{"formula": "hP12-tungsten diboride", "case": "p-type transport", "xc": "r2SCAN with spin–orbit coupling", "remark": "The undoped crystal's own electrons and holes change the coefficient by 10 μV/K or more up to 10²¹ per cm³ at 300 K, up to 10²¹ at 600 K and up to 10²¹ at 900 K, and the second set's often at heavier doping and lower temperature too. Those values, of which some even have their sign reversed, hang on the overlap, and on giving electrons and holes the same relaxation time. r2SCAN can close a real gap", "absolute Seebeck coefficient S(T = 600 K) at doping level N = 1e+21 cm⁻³ [μV/K]": -5}